DFT results

Calculations on AgNb2Te4 (C2/m) with PBEsol yield a bulk modulus of 65 GPa.
Calculations on MgCd₂S₃ (magnesium cadmium sulfide) (Cmc2₁) with HSE06 yield a volume of 24 Å³/atom.
With HSE06+D3, we obtain for PbGeS₂ (Pmc2₁) (anion: S) an energy of hydrolysis to H2S of 0.25 eV per H₂O.
With r²SCAN, we obtain for RbLuZnSe₃ (rubidium lutetium zinc selenide) (Cmcm) a net magnetic moment of 0.0 μB/atom.
With r²SCAN, we obtain for Sc₂PtSi₃ (scandium platinum silicide) (Fmmm) a formation energy of -0.9 eV/atom.
Calculations on a H interstitial defect (Hᵢ) in Zn(N₃)₂ (C2) with the study of a defect in DD-RSH-CAM (with r²SCAN's lattice and size correction) yield a defect's donor level by DD-RSH-CAM, below the conduction-band bottom of 3.35 eV, a defect's acceptor level by DD-RSH-CAM, above the valence-band top of 4.02 eV, a defect's deepest level by DD-RSH-CAM, from the nearer band edge of 3.35 eV and a formation energy of interstitial H⁺ at the valence-band top, from H2 gas, by DD-RSH-CAM of -2.24 eV.
Calculations on MgGeAs₂ (I4̄2d) (gap: HSE06, wavelength: 589, thickness: 500) with r²SCAN yield a computed Kane energy of the transition across the least direct gap of 4.32 eV.
Calculations on an Ag interstitial defect (Agᵢ) in HgZn₃Te₄ (mercury zinc telluride) (Pmn2₁) with the study of a defect in DD-RSH-CAM (with r²SCAN+rVV10's lattice and size correction) yield a defect's donor level by DD-RSH-CAM, below the conduction-band bottom of 0.04 eV, a defect's acceptor level by DD-RSH-CAM, above the valence-band top of 2.05 eV and a defect's deepest level by DD-RSH-CAM, from the nearer band edge of 0.04 eV.
With r²SCAN, we obtain for BaPd3In2 (P6/mmm) a formation energy of -0.7 eV/atom.
With r²SCAN, we obtain for Ta5Nb3 (P4/mmm) a computed band gap of 0.0 eV.
Calculations on the (212) surface of intermetallic Nb₁₂InSn₃ (Pmmm) with PBEsol yield a work function of 4.0 eV.
Calculations on intermetallic La₂₇RuIr₁₇ (P1) with r²SCAN yield a density of 9.86 g/cm³, an energy above competing phases of 14 meV/atom, a cohesive energy of 5.89 eV/atom and a states at Fermi level of 0.68 per eV per atom.
With r²SCAN, we obtain for TiV3C (Pnma) a computed band gap of 0.0 eV.
Calculations on GaAl₄Sb₅ (gallium aluminum antimonide) (Imm2) with the study of doping limits (r²SCAN+rVV10, against HSE06's band edges) yield a n-type doping limit below the conduction-band bottom of 0.07 eV and a p-type doping limit above the valence-band top of -0.56 eV.
Calculations on the (0001) surface of intermetallic FeCo₆ (R3̄) with r²SCAN yield a surface energy of 2.4 J/m2.
Calculations on BiNbO₄ (bismuth niobium oxide) (Cmc2₁) with r²SCAN (remark: no self-trapped carrier was found) yield an electron self-trapping energy of 0.00 eV.